Computed values

CsAgPdF6 in P312, #149 / r2SCAN+SOC / r2SCAN gap with the coupling 1.50 eV
AcVO4 in I41/amd / r2SCAN+SOC / r2SCAN gap with the coupling 3.50 eV